Computed values

| compound | symmetry | functional | formation energy per atom [eV per atom] |
|---|---|---|---|
| V5Si2P | No. 140 | r2SCAN meta-GGA | -0.66 |
| BiZnIn2O6 | No. 146 | r2SCAN meta-GGA | -1.49 |
| Sr2PtAuN | No. 123 | r2SCAN meta-GGA | -0.79 |
| Sc2Cr4Co3C3 | No. 15 | r2SCAN meta-GGA | -0.18 |
| Ca2Zn4InGe3 | P-4m2 | r2SCAN meta-GGA | -0.38 |
| Ca3Al2Si4 | C2/m | r2SCAN meta-GGA | -0.44 |
| Mg4Sb2N | No. 139 | r2SCAN meta-GGA | -0.58 |
| KDyO2 | R-3m | r2SCAN meta-GGA | -3.04 |